{"formula": "Zr3Ca2O8", "sg": "#12", "case": "(100) surface plane, slab thickness = 15.7 Å", "xc": "DFT-r2SCAN", "surface formation energy [J/m^2]": 0.81}